First-principles data

| Compound | Case | Method | ²⁵Mg quadrupolar coupling constant CQ [MHz] | Asymmetry parameter η | Local spin population from Voronoi analysis [electrons] | l = 0 projected spin population in the atom's PAW sphere [electrons] |
|---|---|---|---|---|---|---|
| MgO | Hg-on-Mg substitution (Hg(Mg)), charge -1, spin 1/2, about Oh symmetry, nucleus: Mg with 6 O at 2.10 to 2.13 Å, 2.97 Å from the atom with the most spin, mean of 12 alike | DFT-HSE06 | 2.72 | 0.41 | 0.004 | 0.001 |